First-principles data

1. alpha-alumina (R-3c), C-for-Al substitution (C_Al), charge +3, spin 1, about C1 symmetry, nucleus: Al with 6 O at 1.84 to 2.03 Å, 2.0 Å from the atom with the most spin: DD-PBE0 on HSE06 geometries e²qQ/h of ²⁷Al 5.58 MHz, Voronoi spin population of the atom -0.011 electrons
2. AlN (aluminum nitride), Al-site vacancy (V_Al), charge -2, spin 1/2, about Cs symmetry, nucleus: Al with 4 N at 1.87 to 1.90 Å, 1.87 Å from the atom with the most spin, mean of 2 alike: PBEsol on HSE06 geometries e²qQ/h of ²⁷Al 3.76 MHz, Voronoi spin population of the atom 0.002 electrons